| Formula | Theory | Remark | Shortest distance to an Co atom at the transition state of the lowest-barrier hop [Å] | Perpendicular height at the transition state for the most favourable hop, referenced to the clean surface's highest atom [Å] | Bader charge at the transition state of the lowest-barrier hop [e] | Unsigned Hirshfeld spin moment of the adatom in the transition state for the easiest hop [Bohr magnetons] |
|---|---|---|---|---|---|---|
| single copper adatom on Co(0001) whose surface layer is a quarter Ag | RPBE | the added element's arrangement is assumed | 2.29 | 1.36 | 0.05 | 0.03 |